{"formula": "Ni2AuGa2", "sg": "P4/mbm", "xc": "DFT (r2SCAN)", "ħω_p (intraband, unscreened) [eV]": 5.21, "lowest of the three principal unscreened plasma energies [eV]": 4.94, "lowest bulk plasmon energy [eV]": 14.22, "total solar absorptance of an opaque surface [%]": 43, "visible transmittance T_vis at a film thickness of 10 nm [%]": 21, "spectral width of the hyperbolic regime [eV]": 0.00}
{"formula": "LaMg3Ni", "sg": "P21/m", "xc": "DFT (r2SCAN)", "ħω_p (intraband, unscreened) [eV]": 3.11, "lowest of the three principal unscreened plasma energies [eV]": 2.63, "lowest bulk plasmon energy [eV]": 11.05, "plasmonic figure of merit −ε′/ε″ at 633 nm": 0.50, "total solar absorptance of an opaque surface [%]": 34, "visible transmittance T_vis at a film thickness of 10 nm [%]": 23}
{"formula": "Ba2Cu15Zn2", "sg": "R-3m", "xc": "DFT (r2SCAN)", "ħω_p (intraband, unscreened) [eV]": 3.92, "lowest of the three principal unscreened plasma energies [eV]": 3.55, "lowest bulk plasmon energy [eV]": 9.86, "plasmonic figure of merit −ε′/ε″ at 633 nm": 1.2, "total solar absorptance of an opaque surface [%]": 28, "visible transmittance T_vis at a film thickness of 10 nm [%]": 34}
{"formula": "La2Ge2Bi", "sg": "P4/mbm", "xc": "r²SCAN+rVV10", "ħω_p (intraband, unscreened) [eV]": 3.44, "lowest of the three principal unscreened plasma energies [eV]": 2.94, "lowest bulk plasmon energy [eV]": 14.04, "total solar absorptance of an opaque surface [%]": 44, "visible transmittance T_vis at a film thickness of 10 nm [%]": 22, "spectral width of the hyperbolic regime [eV]": 0.00}
{"formula": "Sc3Hf2TiN6", "sg": "C2/m", "xc": "DFT (r2SCAN)", "ħω_p (intraband, unscreened) [eV]": 5.09, "lowest of the three principal unscreened plasma energies [eV]": 4.57, "lowest bulk plasmon energy [eV]": 2.34, "transparency window width above the plasmon energy [eV]": 0.24, "plasmonic figure of merit −ε′/ε″ at 633 nm": 2.0, "total solar absorptance of an opaque surface [%]": 37}
{"formula": "Ba3Mg7Zn2", "sg": "R-3m", "xc": "DFT (r2SCAN)", "ħω_p (intraband, unscreened) [eV]": 3.09, "lowest of the three principal unscreened plasma energies [eV]": 3.00, "lowest bulk plasmon energy [eV]": 9.23, "plasmonic figure of merit −ε′/ε″ at 633 nm": 0.70, "total solar absorptance of an opaque surface [%]": 32, "visible transmittance T_vis at a film thickness of 10 nm [%]": 32}
{"formula": "Mg4NiCu", "sg": "P4/mcc", "xc": "DFT (r2SCAN)", "ħω_p (intraband, unscreened) [eV]": 5.84, "lowest of the three principal unscreened plasma energies [eV]": 5.20, "lowest bulk plasmon energy [eV]": 11.00, "plasmonic figure of merit −ε′/ε″ at 633 nm": 0.92, "total solar absorptance of an opaque surface [%]": 23, "visible transmittance T_vis at a film thickness of 10 nm [%]": 25}
{"formula": "Y6Au2TeSe3", "sg": "C2/m", "xc": "r²SCAN+rVV10", "ħω_p (intraband, unscreened) [eV]": 2.71, "lowest of the three principal unscreened plasma energies [eV]": 2.31, "lowest bulk plasmon energy [eV]": 14.89, "total solar absorptance of an opaque surface [%]": 55, "visible transmittance T_vis at a film thickness of 10 nm [%]": 50, "spectral width of the hyperbolic regime [eV]": 0.00}